* rhombohedral Ta2Nb2MoC5 [R-3m, no. 166]: r²SCAN density of states within about 0.2 eV of the Fermi level 0.384 states/eV per atom